Computed values

Compound; Symmetry; Method; Remark; Result
cubic Nb; Im-3m; RPBE on rescaled r2SCAN geometries; not checked against measurements; bulk ballistic conductance per area at 300 K (along [10-1]) 1.83 ×10¹⁵ S/m²
Ag; Fm-3m; PBEsol + non-self-consistent spin-orbit coupling on rescaled r2SCAN geometries; not checked against measurements; bulk ballistic conductance per area at 300 K (along [111]) 0.880 ×10¹⁵ S/m²
tetragonal TaAs; I41md; PBEsol + non-self-consistent spin-orbit coupling on rescaled r2SCAN geometries; not checked against measurements; bulk ballistic conductance per area at 300 K (along [110]) 0.0357 ×10¹⁵ S/m²
RhAl; Pm-3m; r²SCAN; not checked against measurements; bulk ballistic conductance per area at 300 K (along [10-1]) 0.412 ×10¹⁵ S/m²
cubic Pt; Fm-3m; PBEsol + non-self-consistent spin-orbit coupling; not checked against measurements; bulk ballistic conductance per area at 300 K (along [110]) 1.76 ×10¹⁵ S/m²
cubic PtAl; P213; RPBE on rescaled r2SCAN geometries; not checked against measurements; bulk ballistic conductance per area at 300 K (along [1-21]) 0.231 ×10¹⁵ S/m²
hexagonal NbSi2; P6222; PBEsol + non-self-consistent spin-orbit coupling on rescaled r2SCAN geometries; not checked against measurements; bulk ballistic conductance per area at 300 K (along [1-210]) 0.360 ×10¹⁵ S/m²
hexagonal Ru; P63/mmc; PBEsol + non-self-consistent spin-orbit coupling on rescaled r2SCAN geometries; not checked against measurements; bulk ballistic conductance per area at 300 K (along [0001]) 1.66 ×10¹⁵ S/m²